We ran r2SCAN meta-GGA on LaOSe [Cmce] (remark: without LO-TO splitting) and found that its highest optical phonon frequency at Γ is 478 cm⁻¹.